Calculated properties

Cu2Pt2Y (I4/mmm, tetragonal) by r2SCAN meta-GGA → computed band gap 0.00 eV
NpOS (P4/nmm, tetragonal) by PBEsol+SOC (remark: doubtful) → density of states within about 0.2 eV of the Fermi level 1.571 states/eV per atom
HfCrAl4 (Pmma) by HSE06 hybrid DFT → computed band gap 0.00 eV
C7GeSi8 (Pmm2, orthorhombic), point defect B(C) (site 2 of 5), sublattice concentration 1/14 by r2SCAN-L → density of states within about 0.4 eV of the Fermi level 0.023 states/eV per atom